DFT results

Within HSE, an oxygen substitutional on selenium (O_Se) in arsenic triselenide (space group C2/m) (Wyckoff letter i, multiplicity 4, bonded to 3 As, mean bond length 2.64 Å) is found to have a shortest O–As separation, defect charge 0 of 1.69 Å, a displacement of O from the lattice site in charge state 0 of 0.68 Å, a shortest O–As separation, defect charge -2 of 1.66 Å and a displacement of O from the lattice site in charge state -2 of 0.65 Å.

Within HSE, an oxygen substitutional on tellurium (O_Te) in alpha-arsenic telluride (space group C2/m) (Wyckoff letter i, multiplicity 4, bonded to 3 As, mean bond length 2.82 Å) (remark: this charge state isn't settled) is found to have a shortest O–As separation, defect charge 0 of 1.68 Å, a displacement of O from the lattice site in charge state 0 of 0.82 Å, a shortest O–As separation, defect charge -2 of 1.67 Å and a displacement of O from the lattice site in charge state -2 of 0.64 Å.